compound; space group; case; functional; remark; result
Nb5S2; P-1; neutral missing S atom (VS), 28-site supercell, μ_Nb at the Nb-rich limit; AM05; doubtful: it includes the strain energy of another functional's geometry; E_f 1.58 eV
CaLa2Cu2O6; I4/mmm; (101) facet, 11.1 Å thick film; r2SCAN+D3(BJ); -; near-Fermi-level density of states (DOS, window half-width ≈ 0.2 eV) 0.252 states/eV per atom
Pd2Bi; Cmc21; -; HSE; -; near-Fermi-level density of states (DOS, window half-width ≈ 0.4 eV) 0.273 states/eV per atom
Y2IrPt3Al4; P-4m2; neutral Pt on the Ir site (PtIr), 40 atoms/cell; r²SCAN; -; near-Fermi-level density of states (DOS, window half-width ≈ 0.4 eV) 0.515 states/eV per atom
Zr6AlAs2; -; (10-10) film, about 13 Å thick (on the ordered crystal's own axes); GGA-PBEsol; -; near-Fermi-level density of states (DOS, window half-width ≈ 0.2 eV) 1.016 states/eV per atom
Ni6SiSb; P4/mmm; -; r2SCAN+SOC; -; near-Fermi-level density of states (DOS, window half-width ≈ 0.4 eV) 0.630 states/eV per atom
MgMoN2; P6_3/mmc; substitutional Ga on the Mo site (GaMo), dopant: Ga, 12.5%; optB88-vdW; -; "computed maximum gap around the Fermi energy 0.390 eV; computed highest occupied to lowest unoccupied eigenvalue gap 0.000 eV"
SrLaAu3; Cmcm; (001) facet, 9.1 Å thick film; GGA-PBEsol; -; near-Fermi-level density of states (DOS, window half-width ≈ 0.2 eV) 0.678 states/eV per atom
FeIr3; P4/mmm; -; HSE; -; "near-Fermi-level density of states (DOS, window half-width ≈ 0.4 eV) 0.712 states/eV per atom; largest atomic spin magnetic moment 3.643 μB"
Ag4TiSe4; I-42m; substitutional Hf on the Ti site (HfTi), 1 of 4 replaced; evGW0@PBEsol; -; "computed maximum gap around the Fermi energy 1.524 eV; computed highest occupied to lowest unoccupied eigenvalue gap 1.524 eV"
PbSnTe2; R-3m; -; r²SCAN; -; cell volume per atom 33.6 Å3/atom
YNiCu; -; thin (110)-oriented layer, thickness: approx. 9 Å, indexing: ordered cell, substitution: Ag for outermost Cu; HSE; -; near-Fermi-level density of states (DOS, window half-width ≈ 0.2 eV) 0.415 states/eV per atom
Sr2RuCoSi2; P-4m2; -; GGA-PBEsol; -; "near-Fermi-level density of states (DOS, window half-width ≈ 0.4 eV) 0.586 states/eV per atom; shear modulus (VRH average) 29.79 GPa; Young's modulus (Voigt–Reuss–Hill average) 69.40 GPa; elastic constant C11 136.4 GPa; elastic constant C12 35.87 GPa; elastic constant C13 17.00 GPa"
Ti3MoSi4; Cmc2_1; substitutional Ge on the Si site (GeSi) (site 3 of 3), dopant: Ge, 12.5%; HSE; -; near-Fermi-level density of states (DOS, window half-width ≈ 0.4 eV) 0.442 states/eV per atom
Ti3S5Te; P3m1; substitutional P on the Te site (PTe), 1 of 4 replaced; rVV10; -; near-Fermi-level density of states (DOS, window half-width ≈ 0.4 eV) 0.354 states/eV per atom
Co4Hf2Si3Ge; Amm2; -; HSE; -; "near-Fermi-level density of states (DOS, window half-width ≈ 0.4 eV) 0.297 states/eV per atom; mixing energy relative to Co2HfSi2 and Co2HfGe2 in the I4/mmm structure 0.931 meV atom⁻¹"
Mg7CdSi4; P-43m; -; SCAN; -; cell volume per atom 21.0 Å3/atom
ZrNiGe half-Heusler; -; -; vdW-DF; doubtful: it includes the strain energy of another functional's geometry; heat of formation -0.69 eV atom⁻¹
Rh5Al; P4/mmm; -; PET-OMat-S (machine-learned potential); -; cell volume per atom 13.9 Å3/atom
Hf4SnC2Bi; P-6m2; neutral Bi on the Sn site (BiSn), 32 atoms/cell; GGA-PBEsol; -; near-Fermi-level density of states (DOS, window half-width ≈ 0.4 eV) 0.405 states/eV per atom
Mo2Re2S7Se; Pm; neutral missing Mo atom (VMo) (next to 5 S and 1 Se), 24 atoms per supercell, pure elements as reference; r2SCAN+D3(BJ)-ATM; -; E_f 4.40 eV
CrPdAs; Pnma; (010) facet, 3.8 Å thick film; GGA-PBEsol; -; surface energy per unit area 1.32 J m-2
Cd7HgS7Se; Cm; substitutional Ga on the Cd site (GaCd) (site 4 of 5), 1 of 14 replaced; r2SCAN+D3(BJ); -; substitutional energy 0.91 eV
MnCo2Se6; C2/m; 2D slab, 2L; rVV10; -; work function 5.46 eV